- the reaction HCHO* → CH2* + O* on Mo(110) precovered with 4.5 N(CH3)2 per nm², 1.12 nm² cell: r2SCAN+rVV10//rev-vdW-DF2 (remark: the same calculation in rev-vdW-DF2 missed its lab check on clean surfaces' barriers; the layer rearranges into a higher form than its reference, and a lower one may exist; any barrier to entering the layer is left out) transition-state energy referenced to the vapor-phase reactant -1.32 eV
- reaction Ir(EtCp)(CO)2* → Ir(cyclo[C(CHCH3)CHCHCHCH])(CO)2* + H* on Ir(111) precovered with 1.9 (EtCp) per nm², A = 1.61 nm²: rev-vdW-DF2 (remark: this method missed its lab check on clean surfaces' barriers) transition-state energy referenced to the vapor-phase reactant -2.50 eV, ΔE<sub>a</sub>,app (covered − clean), with gas-phase reference states 0.56 eV
- Ru(0001) surface step NH<sub>3</sub>(a) → NH<sub>2</sub>(a) + H(a) (1.9 MeCp/nm² preadsorbed), A = 1.59 nm²: rev-vdW-DF2 (remark: this method missed its lab check on clean surfaces' barriers; any barrier to entering the layer is left out) transition-state energy referenced to the vapor-phase reactant 0.20 eV
- elementary step Co(CH<sub>2</sub>CHCH<sub>2</sub>)(CO)<sub>3</sub>* → Co(CO)<sub>3</sub>* + CH<sub>2</sub>CHCH<sub>2</sub>* over the Si termination of CoSi<sub>2</sub>(111) in the presence of preadsorbed hydrogen (8.1 atoms/nm²), A = 1.49 nm²: rev-vdW-DF2 (remark: this method missed its lab check on clean surfaces' barriers; the layer has a lower arrangement that the search missed; a lower path may have been missed; any barrier to entering the layer is left out) transition-state energy referenced to the vapor-phase reactant -0.76 eV